Computed values

Q: What does r2SCAN meta-GGA give for Li7Mg6 (R-3m)?
A: The bulk modulus B is 25 GPa.

Q: What does r2SCAN+rVV10 give for Ir2SnSb (P-6m2)?
A: The ρ is 13.48 g/cm3, the energy relative to competing phases is 28 meV atom⁻¹, the crystal binding energy relative to isolated atoms is 5.62 eV/atom and the density of states at the Fermi level is 0.40 per eV per atom.